Calculations on a C atom (in a molecule with no bond to the surface; bonded to 3 C) of intact adsorbed benzaldehyde on Ru(0001), with a full layer of H in fcc hollows (coverage 0.99 per nm²) with r2SCAN+rVV10 yield a shortest C–C bond of 1.40 Å, a longest C–C bond length of 1.47 Å and a height along the surface normal, measured from the adsorbate-free slab's topmost heavy atom of 3.7 Å.
Calculations on a C atom (in C11H20O2; bonded to 4 C; one of 2 alike) of reacted 2,2,6,6-tetramethyl-3,5-heptanedione (enol) (turned into C12H23O2 (with CH3 from the slab, on Si)) on amorphous SiO2 with 2.1 OSiMe3 and 2.1 OH per nm² (coverage 0.69 per nm²) with r2SCAN+rVV10 (remark: one small patch, and a learned potential made the glass; the surface is metastable, as it has a lower form; other products may be lower) yield a shortest C–C bond of 1.53 Å, a longest C–C bond length of 1.57 Å and a height along the surface normal, measured from the adsorbate-free slab's topmost heavy atom of 1.5 Å.
Calculations on a surface C atom (bonded to 3 C, and to C of the adsorbate; 0.2 Å above the adsorbate-free surface's top heavy atom; one of 2 alike) beside reacted AlMe2Cl (split into CH2AlCl (on C), CH3 (on C) and H (on C)) on clean, symmetrically dimerized (2×1) diamond(100) surface (surface concentration Γ = 0.99 nm⁻²) with r2SCAN+rVV10 (remark: other products may be lower) yield a shortest C–C bond of 1.54 Å, a longest C–C bond length of 1.63 Å and a C–C bond distance to the adsorbed species of 1.54 Å.
With r2SCAN+rVV10, we obtain for a C atom (bonded to 2 C and Co, and to Ir of the surface) of intact adsorbed dicobalt hexacarbonyl tert-butylacetylene on clean Ir(111) surface (surface concentration Γ = 0.63 nm⁻²) (remark: partly dissociated, with a bond stretched by over 18%; at best metastable, as a reacted form is lower) a shortest C–C bond of 1.48 Å, a longest C–C bond length of 1.54 Å, a r(C-Co) of 1.99 Å, a length of the C-Ir bond to the substrate of 2.11 Å and a height along the surface normal, measured from the adsorbate-free slab's topmost heavy atom of 2.2 Å.